Q: What does HSE06 give for KLuO2 (potassium lutetium oxide) (R3m)?
A: The calculated lowest direct band-gap energy E_dir is 5.378 eV.

Task: estimate the PBEsol result for ordered MgS0.5Se0.5 (I-42d) (-1% equibiaxial strain in (001)).
Answer: lowest ω_opt(Γ) (< 0 if imaginary) 83.29 cm-1, average κ_L at 300 K 10.32 W/mK, κ_lat ⊥ c at 300 K 10.25 W/mK, lattice thermal conductivity in the c direction at 300 K 10.47 W/mK and lattice thermal conductivity (κ_xx + κ_yy + κ_zz)/3 at 300 K with one isotope per element 10.76 W/mK